DFT results

| compound | symmetry | theory | result |
|---|---|---|---|
| C2 Ge1 Si3 | P3m1, no. 156 | MACE-MPA-0 (machine-learned potential) | GH 43.29 GPa; VRH-averaged elastic modulus E 113.1 GPa; C11 124.0 GPa; C12 47.64 GPa; C13 86.92 GPa; C33 285.6 GPa |
| Al6 As3 P1 Sb2 | C2, no. 5 | PET-OMat-S (machine-learned potential) | GH 34.96 GPa; VRH-averaged elastic modulus E 88.31 GPa; maximum phonon frequency at Γ (simulation cell) 384.2 cm^-1; ΔH_mix relative to Al3As2Sb (I-4m2) and Al3P2Sb (I-4m2) 1.300 meV per atom; VRH Poisson's ratio 0.263; Vickers hardness (empirical model) 5.278 GPa |
| YLuB4C4 | P4/m | PET-MAD-S 1.6 (machine-learned potential) | GH 101.7 GPa; VRH-averaged elastic modulus E 252.3 GPa; maximum phonon frequency at Γ (simulation cell) 1237 cm^-1; ΔH_mix relative to YB2C2 (P4/mbm) and LuB2C2 (P4/mbm) 2.038 meV per atom; VRH Poisson's ratio 0.240; polycrystalline P-wave velocity 7.114 km s⁻¹ |
| Ce1 S2 Ti1 | R-3m, no. 166 | MACE-MPA-0 (machine-learned potential) | GH 41.92 GPa; VRH-averaged elastic modulus E 107.3 GPa; C11 117.0 GPa; C12 43.12 GPa; C13 72.58 GPa; C33 134.8 GPa |
| Al4 As1 Sb3 | P-43m, no. 215 | PET-MAD-S 1.6 (machine-learned potential) | GH 29.59 GPa; VRH-averaged elastic modulus E 75.14 GPa; maximum phonon frequency at Γ (simulation cell) 346.7 cm^-1; ΔH_mix relative to AlAs (F-43m) and AlSb (F-43m) 24.27 meV per atom |
| As3 Ca2 Rb5 | I4/mmm, no. 139 | PET-MAD-S 1.6+D3(BJ) (machine-learned potential) | GH 14.36 GPa; VRH-averaged elastic modulus E 35.46 GPa; C11 43.91 GPa; C12 14.70 GPa; C13 10.66 GPa; C33 41.37 GPa |
| Al1 Ga1 In1 P3 | Cm, no. 8 | PET-OMat-S (machine-learned potential) | GH 40.72 GPa; VRH-averaged elastic modulus E 102.8 GPa; VRH Poisson's ratio 0.262; Vickers hardness (empirical model) 6.149 GPa; polycrystalline P-wave velocity 5.813 km s⁻¹; polycrystalline transverse sound velocity 3.301 km s⁻¹ |
| As1 B2 N1 | P-4m2, no. 115 | GFN1-xTB (tight binding) | GH 168.2 GPa; VRH-averaged elastic modulus E 401.6 GPa; ΔH_mix relative to BAs (F-43m) and BN (F-43m) 631.9 meV per atom; VRH Poisson's ratio 0.194; polycrystalline P-wave velocity 9.609 km s⁻¹; polycrystalline transverse sound velocity 5.919 km s⁻¹ |